Calculated properties

## AlWMo2Co12 in P-6m2, #187
DFT-PBEsol results
average volume per atom: 11 Å^3/atom

## Al3Ga3S6TeSe2 in Cm, #8, biaxial ε∥ = +3%, (001) plane
r2SCAN+rVV10 results
conduction-band effective mass: 0.29 m0